DFT results

* hexagonal Cr1 Mo1 S2 Se2 in P-6m2, absolute temperature 300 K: r2SCAN+rVV10 third- to second-order force ratio F_3/F_2 in percent at classical thermal displacements 14, percent of heat-carrying phonon scattering due to four-phonon processes 3, coherences' conductivity κ_C as a percentage of total lattice thermal conductivity 0.00
* AgBF4 in Pnma: r2SCAN avg. on-site spring constant k of Ag 41 N/m, avg. on-site spring constant k of B 582 N/m, avg. on-site spring constant k of F 218 N/m